Task: estimate the LDA result for the magnesium zinc oxide MgZnO$_{2}$ [#123] (+2% uniaxial strain along [100], other dimensions held) (remark: doubtful).
Answer: directionally averaged hole effective mass (harmonic mean) 0.735 m0

Q: What does TASK give for ScGaInAlO$_{6}$ [#8] (+1.6% uniaxial strain along [010]) (remark: doubtful)?
A: The directionally averaged hole effective mass (harmonic mean) is 2.217 m0.

Q: What does GFN1-xTB (tight binding) give for B$_{2}$NP [#156]?
A: The directionally averaged hole effective mass (harmonic mean) is 0.366 m0, the isotropic shear modulus μ (Hill approximation) is 174.3 GPa, the isotropic Young's modulus in the Voigt–Reuss–Hill (VRH) scheme is 412.8 GPa, the C$_{11}$ is 435.3 GPa and the C$_{12}$ is 85.23 GPa.

Q: What does PBEsol give for rutile NiF$_{2}$ [#136] (-0.8% biaxial strain in the (001) plane)?
A: The directionally averaged hole effective mass (harmonic mean) is 5.601 m0, the maximum local spin moment is 1.560 μ_B, the strain energy per atom is 0.762 meV/atom and the mean biaxial stress (tension positive) is -1.379 GPa.
Experiment gives unstrained NiF2 (rutile, P42/mnm) an ordered moment of 2 μB (for Ni).

Q: What does PBE give for the hafnium titanium oxide Hf$_{3}$TiO$_{8}$ [#115] (remark: doubtful)?
A: The directionally averaged hole effective mass (harmonic mean) is 1.259 m0.

Q: What does PBEsol give for the cesium lead selenide Cs$_{2}$PbSe$_{3}$ [#12] (remark: doubtful)?
A: The directionally averaged hole effective mass (harmonic mean) is 0.451 m0.

Q: What does WC give for CaZnAsI [#25] (remark: doubtful)?
A: The directionally averaged hole effective mass (harmonic mean) is 1.717 m0.

Q: What does PBE give for SnSi5Ge6 [Cm]?
A: The directionally averaged hole effective mass (harmonic mean) is 0.097 m0.

Q: What does PBE give for the lead tin selenide Pb$_{4}$SnSe$_{5}$ [#166] (remark: doubtful: the gap is so narrow that the bands may be inverted)?
A: The directionally averaged hole effective mass (harmonic mean) is 0.103 m0.

Task: estimate the optB88-vdW result for β-quartz GeO$_{2}$ (at 8 GPa) (remark: doubtful).
Answer: directionally averaged hole effective mass (harmonic mean) 2.398 m0

Task: estimate the PBE+D3(BJ) result for Ta2Mo2O11 [R-3m] (+2.25% uniaxial strain along [11-20]) (remark: doubtful).
Answer: directionally averaged hole effective mass (harmonic mean) 2.460 m0

Task: estimate the r2SCAN+D3(BJ) result for the tantalum niobium vanadium oxide TaNb$_{2}$VO$_{10}$ [#6] (+1.5% uniaxial strain along [100]) (remark: doubtful).
Answer: directionally averaged hole effective mass (harmonic mean) 2.041 m0

Task: estimate the GFN1-xTB (tight binding) result for PbSi5C6 [P3m1].
Answer: directionally averaged hole effective mass (harmonic mean) 1.496 m0

Task: estimate the LDA result for a nanosheet of indium gallium selenide In$_{3}$Ga$_{5}$Se$_{8}$ (-1% biaxial strain in its plane).
Answer: directionally averaged hole effective mass (harmonic mean) 2.164 m0, strain energy per atom 1.943 meV/atom and mean in-plane stress (σ$_{xx}$ + σ$_{yy}$)/2 (negative in compression) -0.927 N/m

Task: estimate the GLLB-SC result for SnSi$_{7}$C$_{8}$ [#156].
Answer: directionally averaged hole effective mass (harmonic mean) 0.697 m0

Q: What does PBE give for SnGe$_{3}$SSe$_{3}$ [#160] (remark: doubtful)?
A: The directionally averaged hole effective mass (harmonic mean) is 0.342 m0.

Task: estimate the PBE result for Au$_{2}$GeO$_{2}$ [#15].
Answer: directionally averaged hole effective mass (harmonic mean) 0.433 m0

Q: What does MS2 give for a nanosheet of manganese iodide MnI$_{2}$ (+2% uniaxial strain along a shortest lattice vector) (remark: doubtful)?
A: The directionally averaged hole effective mass (harmonic mean) is 0.640 m0.

Q: What does r2SCAN give for BeAl2P2S [P-6m2] (on the lattice of BeSc2P2S) (remark: doubtful)?
A: The directionally averaged hole effective mass (harmonic mean) is 0.435 m0.

Q: What does PBEsol give for the cesium nickel oxide Cs$_{2}$NiO$_{2}$ [#139] (-1.6% biaxial strain in the (001) plane) (remark: doubtful)?
A: The directionally averaged hole effective mass (harmonic mean) is 2.561 m0.

Task: estimate the PBEsol result for the magnesium tin oxide MgSn$_{2}$O$_{5}$ [#63] (+2% uniaxial strain along [010]) (remark: doubtful).
Answer: directionally averaged hole effective mass (harmonic mean) 1.386 m0

Q: What does r2SCAN give for Ba2HfZrO6 [Fm-3m] (+1% biaxial strain in the (001) plane)?
A: The directionally averaged hole effective mass (harmonic mean) is 1.216 m0.

Q: What does PBEsol give for the gadolinium gallium aluminum oxide GdGa$_{2}$AlO$_{6}$ [#146] (remark: doubtful)?
A: The directionally averaged hole effective mass (harmonic mean) is 3.663 m0.

Q: What does PBE give for the strontium titanium hafnium oxide Sr$_{2}$TiHfO$_{6}$ [#123] (remark: doubtful)?
A: The directionally averaged hole effective mass (harmonic mean) is 1.374 m0.